formula; symmetry; functional; remark; EuCa6–SrCa6 mixing energy (R-3 endmembers as reference) [meV atom⁻¹]
Ca12EuSr; R-3; HSE06 hybrid DFT; doubtful: it includes the strain energy of another functional's geometry; 0.574